Calculated properties

PET-MAD (a learned potential) predicts that the Si hop via Si1+–O–Si4+ at the (110) Si/SiO₂ interface (model A, across 28, θ_Si–O–Si = 150°) has an activation energy for migration of 2.15 eV.